Relaxed structures from a DFT study of HCHO adsorbed on Ru(0001) precovered with 3.1 Me-amd per nm²

They can include metastable forms and reference structures, such as a clean host or a free molecule. Learned potentials proposed many of the starting structures, and made any amorphous part.

A slab (C21H47N10ORu100), relaxed in rev-vdW-DF2 with the first 50 atoms held:
179
Lattice="13.5531 0 0 -6.7765 11.7373 0 0 0 25" pbc="T T F"
Ru 0 1.565 6
Ru 2.711 1.565 6
Ru 5.421 1.565 6
Ru 8.132 1.565 6
Ru 10.842 1.565 6
Ru -1.355 3.912 6
Ru 1.355 3.912 6
Ru 4.066 3.912 6
Ru 6.777 3.912 6
Ru 9.487 3.912 6
Ru -2.711 6.26 6
Ru 0 6.26 6
Ru 2.711 6.26 6
Ru 5.421 6.26 6
Ru 8.132 6.26 6
Ru -4.066 8.607 6
Ru -1.355 8.607 6
Ru 1.355 8.607 6
Ru 4.066 8.607 6
Ru 6.776 8.607 6
Ru -5.421 10.955 6
Ru -2.711 10.955 6
Ru 0 10.955 6
Ru 2.711 10.955 6
Ru 5.421 10.955 6
Ru 1.355 0.782 8.138
Ru 4.066 0.782 8.138
Ru 6.777 0.782 8.138
Ru 9.487 0.782 8.138
Ru 12.198 0.782 8.138
Ru 0 3.13 8.138
Ru 2.711 3.13 8.138
Ru 5.421 3.13 8.138
Ru 8.132 3.13 8.138
Ru 10.843 3.13 8.138
Ru -1.355 5.477 8.138
Ru 1.355 5.477 8.138
Ru 4.066 5.477 8.138
Ru 6.777 5.477 8.138
Ru 9.487 5.477 8.138
Ru -2.711 7.825 8.138
Ru 0 7.825 8.138
Ru 2.711 7.825 8.138
Ru 5.421 7.825 8.138
Ru 8.132 7.825 8.138
Ru -4.066 10.172 8.138
Ru -1.355 10.172 8.138
Ru 1.355 10.172 8.138
Ru 4.066 10.172 8.138
Ru 6.777 10.172 8.138
Ru -0.011 1.561 10.273
Ru 2.719 1.58 10.287
Ru 5.416 1.561 10.271
Ru 8.131 1.568 10.264
Ru 10.842 1.568 10.294
Ru -1.359 3.913 10.277
Ru 1.348 3.898 10.268
Ru 4.061 3.915 10.281
Ru 6.773 3.918 10.269
Ru 9.49 3.905 10.266
Ru -2.71 6.264 10.269
Ru -0.017 6.277 10.283
Ru 2.718 6.276 10.26
Ru 5.407 6.255 10.296
Ru 8.129 6.259 10.259
Ru -4.068 8.61 10.276
Ru -1.355 8.601 10.283
Ru 1.35 8.601 10.281
Ru 4.067 8.613 10.297
Ru 6.759 8.592 10.268
Ru -5.414 10.97 10.254
Ru -2.706 10.957 10.271
Ru 0.005 10.959 10.257
Ru 2.714 10.952 10.289
Ru 5.429 10.95 10.252
Ru 6.778 0.763 12.299
Ru -0.025 3.141 12.304
Ru 8.116 3.132 12.292
Ru -1.355 5.452 12.317
Ru 1.317 5.495 12.288
Ru 9.5 5.478 12.293
Ru 8.141 7.837 12.301
Ru 2.698 7.852 12.319
Ru 6.843 10.147 12.343
Ru -4.077 10.164 12.305
Ru -1.324 10.195 12.299
Ru 1.356 10.17 12.319
Ru 4.055 0.724 12.404
Ru 12.19 0.719 12.352
Ru 1.38 0.835 12.371
Ru 9.448 0.813 12.391
Ru 5.435 3.107 12.377
Ru 10.834 3.136 12.403
Ru 2.719 3.183 12.363
Ru 4.021 5.44 12.375
Ru 6.797 5.502 12.366
Ru -2.724 7.832 12.399
Ru -0.037 7.839 12.43
Ru 5.399 7.768 12.428
Ru 4.085 10.202 12.378
O 5.002 11.223 14.097
N 3.313 4.328 14.228
H 1.406 5.32 14.324
C 6.227 10.545 14.311
N 1.592 1.197 14.432
N 6.984 5.748 14.431
N 3.716 0.284 14.467
N 9.491 1.026 14.484
H 0.276 2.819 14.528
N 10.76 2.983 14.498
N 5.284 3.121 14.465
H 9.075 5.495 14.525
N 5.354 7.386 14.546
N -2.64 7.874 14.497
N -0.314 7.912 14.525
H -2.013 4.923 14.645
H 8.822 7.745 14.56
H -1.16 11.145 14.625
H 1.403 11.144 14.637
H 6.946 1.873 14.671
H 8.138 4.004 14.683
H 1.759 7.897 14.682
H 3.81 8.778 14.754
H 6.085 9.598 14.842
H 6.95 11.18 14.839
C 4.273 3.739 15.025
C 2.238 4.973 14.984
C 8.138 5.07 14.97
C 2.594 0.632 15.111
C 0.541 1.915 15.128
C 10.196 1.951 15.143
H -0.39 1.33 15.233
C 6.225 6.575 15.158
C -3.888 7.932 15.249
C -1.485 7.917 15.174
C -2.102 11.198 15.202
C 6.223 2.398 15.315
C -2.214 4.058 15.301
C 0.888 8.037 15.337
H -2.468 10.171 15.335
C 2.137 11.677 15.267
C 4.404 8.11 15.393
H 2.591 5.864 15.524
H 2.909 10.949 15.574
H 1.751 4.287 15.698
H -4.073 8.931 15.691
H -1.252 3.778 15.771
H 0.983 9.042 15.793
H 5.713 1.655 15.943
H 3.708 7.427 15.913
H 6.794 3.073 15.975
H 0.855 2.285 16.12
H 10.656 4.402 16.1
H 8.256 5.145 16.065
H -3.941 7.177 16.053
H 0.938 7.284 16.145
H 8.376 0.299 16.166
H 4.893 8.734 16.163
H -1.857 11.606 16.2
C 4.117 3.803 16.525
C 2.444 0.303 16.582
C 10.365 1.81 16.642
C 6.34 6.618 16.668
C -1.474 7.984 16.688
H -4.159 10.963 16.732
H 10.581 0.764 16.898
H 3.283 3.163 16.857
H 3.883 4.824 16.856
H 1.438 0.526 16.952
H 11.186 2.426 17.02
H 5.021 3.476 17.046
H 6.926 7.497 16.988
H -0.795 8.775 17.04
H 6.815 5.721 17.08
H 5.351 6.708 17.133
H -1.11 7.035 17.116
H -2.463 8.183 17.107
H 3.178 0.83 17.213
H 9.448 2.1 17.183

A slab (C21H47N10ORu100), relaxed in rev-vdW-DF2 with the first 50 atoms held:
179
Lattice="13.5531 0 0 -6.7765 11.7373 0 0 0 25" pbc="T T F"
Ru 0 1.565 6
Ru 2.711 1.565 6
Ru 5.421 1.565 6
Ru 8.132 1.565 6
Ru 10.842 1.565 6
Ru -1.355 3.912 6
Ru 1.355 3.912 6
Ru 4.066 3.912 6
Ru 6.777 3.912 6
Ru 9.487 3.912 6
Ru -2.711 6.26 6
Ru 0 6.26 6
Ru 2.711 6.26 6
Ru 5.421 6.26 6
Ru 8.132 6.26 6
Ru -4.066 8.607 6
Ru -1.355 8.607 6
Ru 1.355 8.607 6
Ru 4.066 8.607 6
Ru 6.776 8.607 6
Ru -5.421 10.955 6
Ru -2.711 10.955 6
Ru 0 10.955 6
Ru 2.711 10.955 6
Ru 5.421 10.955 6
Ru 1.355 0.782 8.138
Ru 4.066 0.782 8.138
Ru 6.777 0.782 8.138
Ru 9.487 0.782 8.138
Ru 12.198 0.782 8.138
Ru 0 3.13 8.138
Ru 2.711 3.13 8.138
Ru 5.421 3.13 8.138
Ru 8.132 3.13 8.138
Ru 10.843 3.13 8.138
Ru -1.355 5.477 8.138
Ru 1.355 5.477 8.138
Ru 4.066 5.477 8.138
Ru 6.777 5.477 8.138
Ru 9.487 5.477 8.138
Ru -2.711 7.825 8.138
Ru 0 7.825 8.138
Ru 2.711 7.825 8.138
Ru 5.421 7.825 8.138
Ru 8.132 7.825 8.138
Ru -4.066 10.172 8.138
Ru -1.355 10.172 8.138
Ru 1.355 10.172 8.138
Ru 4.066 10.172 8.138
Ru 6.777 10.172 8.138
Ru 0.004 1.567 10.303
Ru 2.704 1.567 10.262
Ru 5.427 1.561 10.276
Ru 8.13 1.561 10.278
Ru 10.84 1.554 10.268
Ru -1.347 3.915 10.258
Ru 1.349 3.913 10.274
Ru 4.054 3.907 10.259
Ru 6.785 3.909 10.281
Ru 9.473 3.92 10.266
Ru -2.716 6.262 10.275
Ru -0.013 6.269 10.254
Ru 2.71 6.282 10.287
Ru 5.427 6.264 10.269
Ru 8.13 6.266 10.272
Ru -4.065 8.611 10.273
Ru -1.356 8.61 10.267
Ru 1.35 8.591 10.262
Ru 4.07 8.614 10.271
Ru 6.777 8.601 10.273
Ru -5.414 10.97 10.282
Ru -2.725 10.952 10.276
Ru -0.011 10.962 10.269
Ru 2.724 10.969 10.258
Ru 5.413 10.964 10.293
Ru 4.065 0.757 12.311
Ru 9.511 0.774 12.308
Ru 5.401 3.127 12.326
Ru 10.81 3.13 12.277
Ru -1.356 5.427 12.349
Ru 4.062 5.452 12.324
Ru 6.806 5.494 12.311
Ru 9.469 5.48 12.312
Ru 0.002 7.849 12.304
Ru -1.353 10.172 12.313
Ru 1.319 10.165 12.276
Ru 6.757 10.176 12.287
Ru 1.361 0.818 12.407
Ru 6.782 0.774 12.392
Ru 12.207 0.78 12.416
Ru 8.124 3.111 12.411
Ru -0.045 3.184 12.365
Ru 2.727 3.166 12.354
Ru 1.333 5.529 12.385
Ru -2.688 7.831 12.38
Ru 5.423 7.798 12.386
Ru 2.721 7.891 12.353
Ru 8.171 7.852 12.376
Ru -4.083 10.139 12.378
Ru 4.044 10.142 12.374
C 3.747 3.91 14.108
N -0.795 4.309 14.23
H 3.981 5.075 14.169
N -4.799 9.014 14.238
O 4.884 3.194 14.318
H 10.883 3.235 14.287
N 3.371 9.157 14.27
H 6.903 10.1 14.331
H 1.706 10.482 14.28
N 12.437 0.772 14.511
N 6.859 0.875 14.479
N 1.201 1.016 14.5
N 7.943 2.939 14.501
N 1.152 5.525 14.496
N 5.227 7.783 14.471
N -2.738 7.98 14.463
H 3.271 1.343 14.59
H -0.778 7.29 14.619
H -0.747 10.69 14.584
H 10.362 0.563 14.661
H 8.874 4.806 14.685
H 6.975 6.672 14.723
H 2.814 6.716 14.782
H 2.977 3.8 14.899
C -1.938 3.757 14.952
C 0.16 4.861 15.046
C -3.79 8.518 15.034
C 7.686 9.667 14.995
C 2.247 9.787 14.967
C 7.301 1.952 15.14
C 4.259 8.462 15.055
C 0.047 0.885 15.167
C -0.587 11.564 15.243
C 11.251 0.495 15.31
C 2.433 1.14 15.272
C 8.33 4.084 15.315
C 6.034 6.863 15.265
C -1.607 7.576 15.287
H 1.519 9.053 15.347
H 5.515 5.893 15.382
C 2.045 6.237 15.391
H -2.513 4.551 15.457
H 5.196 0.145 15.607
H -5.478 10.5 15.593
H -1.644 2.987 15.678
H 7.449 4.607 15.73
H 7.149 8.972 15.655
H 4.505 11.212 15.733
H 2.684 0.21 15.822
H 2.56 10.454 15.791
H -1.852 6.703 15.918
H -1.255 8.399 15.936
H 2.404 1.974 15.999
H 1.506 7.02 15.957
H 11.106 1.204 16.147
H 2.54 5.574 16.124
H 0.016 11.215 16.104
H 8.985 3.798 16.16
H 6.281 7.241 16.273
C -3.905 8.622 16.535
C 7.064 2.094 16.628
C 0.102 4.745 16.554
C 4.122 8.422 16.562
C 0.027 0.818 16.683
H 6.561 3.051 16.828
H 0.966 4.163 16.919
H -0.807 4.268 16.925
H 4.127 7.384 16.924
H 8.658 8.289 16.878
H 3.207 8.9 16.921
H -3.783 9.667 16.868
H 6.434 1.299 17.032
H 0.174 5.739 17.021
H -3.15 8.016 17.043
H 4.977 8.932 17.038
H 6.285 11.643 17.019
H 1.03 0.816 17.118
H -0.524 1.669 17.115
H 8.015 2.098 17.188

A slab (C21H47N10ORu100), relaxed in rev-vdW-DF2 with the first 50 atoms held:
179
Lattice="13.5531 0 0 -6.7765 11.7373 0 0 0 25" pbc="T T F"
Ru 0 1.565 6
Ru 2.711 1.565 6
Ru 5.421 1.565 6
Ru 8.132 1.565 6
Ru 10.842 1.565 6
Ru -1.355 3.912 6
Ru 1.355 3.912 6
Ru 4.066 3.912 6
Ru 6.777 3.912 6
Ru 9.487 3.912 6
Ru -2.711 6.26 6
Ru 0 6.26 6
Ru 2.711 6.26 6
Ru 5.421 6.26 6
Ru 8.132 6.26 6
Ru -4.066 8.607 6
Ru -1.355 8.607 6
Ru 1.355 8.607 6
Ru 4.066 8.607 6
Ru 6.776 8.607 6
Ru -5.421 10.955 6
Ru -2.711 10.955 6
Ru 0 10.955 6
Ru 2.711 10.955 6
Ru 5.421 10.955 6
Ru 1.355 0.782 8.138
Ru 4.066 0.782 8.138
Ru 6.777 0.782 8.138
Ru 9.487 0.782 8.138
Ru 12.198 0.782 8.138
Ru 0 3.13 8.138
Ru 2.711 3.13 8.138
Ru 5.421 3.13 8.138
Ru 8.132 3.13 8.138
Ru 10.843 3.13 8.138
Ru -1.355 5.477 8.138
Ru 1.355 5.477 8.138
Ru 4.066 5.477 8.138
Ru 6.777 5.477 8.138
Ru 9.487 5.477 8.138
Ru -2.711 7.825 8.138
Ru 0 7.825 8.138
Ru 2.711 7.825 8.138
Ru 5.421 7.825 8.138
Ru 8.132 7.825 8.138
Ru -4.066 10.172 8.138
Ru -1.355 10.172 8.138
Ru 1.355 10.172 8.138
Ru 4.066 10.172 8.138
Ru 6.777 10.172 8.138
Ru 10.842 1.546 10.273
Ru -0.005 1.565 10.282
Ru 2.711 1.562 10.264
Ru 5.43 1.565 10.281
Ru 8.126 1.56 10.284
Ru -1.341 3.92 10.262
Ru 1.346 3.912 10.268
Ru 4.069 3.917 10.268
Ru 6.774 3.901 10.27
Ru 9.467 3.917 10.268
Ru -2.707 6.263 10.27
Ru 0.001 6.259 10.299
Ru 2.705 6.266 10.291
Ru 5.425 6.256 10.272
Ru 8.136 6.257 10.283
Ru -4.071 8.61 10.273
Ru -1.36 8.611 10.279
Ru 1.361 8.599 10.285
Ru 4.063 8.605 10.281
Ru 6.772 8.591 10.265
Ru -5.418 10.969 10.265
Ru -2.715 10.96 10.261
Ru 0.002 10.961 10.278
Ru 2.712 10.951 10.258
Ru 5.411 10.965 10.267
Ru 4.055 0.75 12.307
Ru 9.485 0.762 12.316
Ru 0.012 3.147 12.31
Ru 2.699 3.131 12.282
Ru 8.16 3.12 12.311
Ru 10.82 3.095 12.281
Ru 4.084 5.457 12.307
Ru -4.067 10.19 12.303
Ru -1.361 10.209 12.349
Ru 1.369 10.182 12.345
Ru 4.052 10.185 12.309
Ru 6.784 10.174 12.272
Ru 1.354 0.792 12.415
Ru 6.788 0.817 12.435
Ru 12.206 0.782 12.418
Ru 5.393 3.098 12.383
Ru -1.404 5.463 12.365
Ru 1.382 5.462 12.4
Ru 6.804 5.455 12.394
Ru 9.544 5.463 12.353
Ru -2.774 7.843 12.377
Ru -0.036 7.82 12.393
Ru 2.741 7.798 12.392
Ru 5.466 7.832 12.36
Ru 8.076 7.87 12.354
C -0.009 9.335 14.06
N -2.71 5.362 14.22
N 6.74 7.949 14.23
H 6.362 10.059 14.239
H 10.439 3.275 14.286
H 0.983 9.843 14.317
N 5.173 2.826 14.443
O -0.093 8.061 14.448
H -0.852 10.025 14.394
N 1.18 0.794 14.512
N 12.405 0.822 14.514
N 6.732 1.116 14.538
N 1.547 5.578 14.488
N 7.016 5.66 14.486
N 2.764 7.564 14.472
N -2.919 7.66 14.468
H 3.259 0.97 14.646
H 0.556 3.739 14.609
H 3.92 9.297 14.606
H 10.342 1.071 14.657
H 7.649 3.679 14.722
H 4.451 4.773 14.71
H -3.329 9.683 14.749
H 8.474 0.007 14.8
H 3.21 3.508 14.832
C 10.888 4.078 14.927
C 6.735 9.247 14.914
C -2.675 6.488 15.012
C 6.945 6.856 15.035
C 5.829 1.901 15.146
C 4.258 3.749 15.089
C 2.111 6.598 15.136
C 0.018 0.759 15.174
H -1.651 3.763 15.211
C 2.401 0.788 15.31
C 11.184 0.793 15.309
C 0.857 4.566 15.277
C 7.458 4.57 15.341
C 3.367 8.617 15.276
H 7.732 9.539 15.282
C 7.666 0.421 15.417
C -3.03 8.811 15.351
H -0.053 4.971 15.749
H 6.006 9.287 15.743
H 4.186 11.522 15.711
H 10.236 4.064 15.819
H -2.071 9.048 15.847
H 2.612 9.225 15.813
H -4.197 11.553 15.81
H 8.394 4.832 15.863
H 4.081 8.22 16.023
H 0.427 11.314 15.966
H 2.395 1.579 16.083
H 1.495 4.123 16.066
H 6.708 4.309 16.107
H -3.791 8.648 16.137
H 8.12 1.103 16.161
H 11.206 1.507 16.154
H 4.353 3.784 16.189
C -2.309 6.412 16.474
C 7.135 6.996 16.527
C 5.584 1.711 16.63
C 2.036 6.696 16.645
H -1.462 7.096 16.65
C 0.011 0.643 16.686
H -2.017 5.408 16.793
H 8.176 6.758 16.804
H 5.687 0.652 16.898
H 4.577 2.029 16.92
H 1.673 7.692 16.936
H 6.912 7.997 16.902
H 12.699 0.07 17.038
H 0.914 0.148 17.057
H 1.364 5.955 17.083
H 6.497 6.276 17.062
H 3.032 6.564 17.1
H -3.136 6.748 17.121
H -0.039 1.639 17.162
H 6.308 2.274 17.245

A slab (C21H47N10ORu100), relaxed in rev-vdW-DF2 with the first 50 atoms held:
179
Lattice="13.5531 0 0 -6.7765 11.7373 0 0 0 25" pbc="T T F"
Ru 0 1.565 6
Ru 2.711 1.565 6
Ru 5.421 1.565 6
Ru 8.132 1.565 6
Ru 10.842 1.565 6
Ru -1.355 3.912 6
Ru 1.355 3.912 6
Ru 4.066 3.912 6
Ru 6.777 3.912 6
Ru 9.487 3.912 6
Ru -2.711 6.26 6
Ru 0 6.26 6
Ru 2.711 6.26 6
Ru 5.421 6.26 6
Ru 8.132 6.26 6
Ru -4.066 8.607 6
Ru -1.355 8.607 6
Ru 1.355 8.607 6
Ru 4.066 8.607 6
Ru 6.776 8.607 6
Ru -5.421 10.955 6
Ru -2.711 10.955 6
Ru 0 10.955 6
Ru 2.711 10.955 6
Ru 5.421 10.955 6
Ru 1.355 0.782 8.138
Ru 4.066 0.782 8.138
Ru 6.777 0.782 8.138
Ru 9.487 0.782 8.138
Ru 12.198 0.782 8.138
Ru 0 3.13 8.138
Ru 2.711 3.13 8.138
Ru 5.421 3.13 8.138
Ru 8.132 3.13 8.138
Ru 10.843 3.13 8.138
Ru -1.355 5.477 8.138
Ru 1.355 5.477 8.138
Ru 4.066 5.477 8.138
Ru 6.777 5.477 8.138
Ru 9.487 5.477 8.138
Ru -2.711 7.825 8.138
Ru 0 7.825 8.138
Ru 2.711 7.825 8.138
Ru 5.421 7.825 8.138
Ru 8.132 7.825 8.138
Ru -4.066 10.172 8.138
Ru -1.355 10.172 8.138
Ru 1.355 10.172 8.138
Ru 4.066 10.172 8.138
Ru 6.777 10.172 8.138
Ru -5.41 10.959 10.245
Ru -0.005 1.56 10.284
Ru 2.716 1.567 10.287
Ru 5.414 1.558 10.304
Ru 8.115 1.568 10.267
Ru 10.844 1.565 10.265
Ru -1.346 3.918 10.286
Ru 1.347 3.908 10.284
Ru 4.062 3.909 10.265
Ru 6.77 3.918 10.278
Ru 9.483 3.913 10.26
Ru -2.704 6.262 10.27
Ru -0.01 6.269 10.302
Ru 2.705 6.262 10.274
Ru 5.42 6.252 10.269
Ru 8.133 6.259 10.28
Ru -4.069 8.609 10.275
Ru -1.353 8.596 10.285
Ru 1.345 8.588 10.287
Ru 4.053 8.604 10.28
Ru 6.784 8.598 10.266
Ru 2.718 10.946 10.258
Ru 5.428 10.942 10.257
Ru -2.708 10.962 10.281
Ru -0.018 10.964 10.261
Ru 1.356 0.755 12.313
Ru 9.426 0.79 12.312
Ru 10.829 3.116 12.29
Ru 5.424 3.151 12.313
Ru 1.372 5.476 12.316
Ru 4.065 5.479 12.292
Ru 9.512 5.465 12.297
Ru -2.713 7.832 12.312
Ru 5.398 7.809 12.297
Ru -4.065 10.165 12.315
Ru -1.387 10.186 12.314
Ru 1.349 10.163 12.272
Ru 4.087 10.205 12.336
Ru 6.8 10.158 12.345
Ru 12.162 0.71 12.355
Ru 4.035 0.811 12.445
Ru 6.818 0.785 12.391
Ru -0.035 3.098 12.379
Ru 2.71 3.148 12.375
Ru 8.149 3.134 12.373
Ru -1.365 5.439 12.421
Ru 6.764 5.502 12.39
Ru 2.703 7.815 12.404
Ru 8.135 7.812 12.409
Ru 0.002 7.856 12.438
O 4.868 11.193 14.108
N 8.283 0.688 14.21
H 1.222 10.324 14.291
C 6.058 10.445 14.312
N -0.319 3.023 14.445
N 8.49 2.981 14.442
N 2.828 3.213 14.45
N 3.857 1.136 14.532
H 1.516 4.851 14.526
N -1.411 5.074 14.508
N 6.684 5.732 14.476
N 8.044 7.619 14.506
N 2.549 7.795 14.503
N 0.249 8.169 14.536
H 0.844 1.282 14.558
H 5.789 3.844 14.606
H 9.021 5.002 14.56
H 4.604 7.424 14.607
H -1.666 8.989 14.592
H -2.249 6.962 14.707
H -4.075 9.125 14.678
H 5.837 9.482 14.807
H -2.39 10.893 14.791
H 6.786 11.014 14.916
C 1.651 11.149 14.905
C 8.574 1.784 14.982
C 3.447 2.255 15.143
C -0.946 3.983 15.132
C 2.298 4.372 15.149
C 7.257 6.744 15.143
H 2.705 10.906 15.12
C 0.142 1.86 15.189
C 9.064 4.093 15.184
C 5.937 4.74 15.235
C 1.417 8.003 15.18
H 3.064 5.141 15.341
C -1.981 6.115 15.348
C 3.784 7.743 15.273
C -4.801 8.603 15.321
C -0.801 8.879 15.266
C 4.389 0.08 15.379
H 10.117 3.889 15.413
H 12.858 1.189 15.454
H 4.941 5.105 15.534
H -0.48 9.887 15.563
H 5.435 0.28 15.686
H 4.047 8.735 15.685
H 8.079 9.37 15.745
H 1.058 11.116 15.837
H -2.906 5.806 15.867
H 0.69 2.132 16.109
H 1.817 4.107 16.108
H 8.522 4.31 16.122
H 6.466 4.407 16.147
H -1.261 6.454 16.11
H 3.746 7.025 16.114
H -4.241 8.13 16.151
H -1.162 8.368 16.173
H -2.999 11.648 16.285
H 9.997 0.981 16.373
C 9.064 1.57 16.392
C 3.711 2.427 16.626
C -1.114 3.817 16.63
C 7.032 6.901 16.633
C 1.484 8.076 16.692
H 4.706 2.038 16.885
H 9.258 2.51 16.914
H -1.4 2.785 16.876
H 3.676 3.481 16.922
H 6.96 7.962 16.904
H 8.333 0.998 16.984
H -1.872 4.488 17.044
H 6.11 6.406 16.958
H 2.114 8.916 17.028
H 1.941 7.158 17.093
H 2.976 1.878 17.239
H -0.167 4.025 17.157
H 7.867 6.472 17.215
H 0.498 8.186 17.151
